Formula  Symmetry  Functional  Elastic stiffness constant C24 [GPa]  Elastic stiffness constant C25 [GPa]  Elastic stiffness constant C26 [GPa]  Elastic stiffness constant C34 [GPa]  Elastic stiffness constant C35 [GPa]  Elastic stiffness constant C36 [GPa]
Cu3AuF8  P-1  DFT-r2SCAN  -4.3  -7.6  -6.3  -1.5  -5.5  -0.8